{"formula": "triclinic Zn₃Fe₄Mo₆O₂₄", "sg": "P1̄, #2", "xc": "r2SCAN+U", "electron density of states mass [m_e]": 6.2, "effective density of conduction states at 300 K [per cm³]": 3.9e+20, "distance to the next conduction band of its spin [eV]": 0.00, "distance to the conduction bottom of the other spin [eV]": 0.03, "hole mass [m_e]": 4.9, "hole density of states mass [m_e]": 3.2}
{"formula": "Ga6(BO3)5F3", "sg": "P63/m", "xc": "r²SCAN", "electron density of states mass [m_e]": 0.46, "effective density of conduction states at 300 K [per cm³]": 7.9e+18, "distance to the next conduction band [eV]": 1.60, "hole mass [m_e]": 8.2, "hole density of states mass [m_e]": 12, "effective density of valence states at 300 K [per cm³]": 1.1e+21}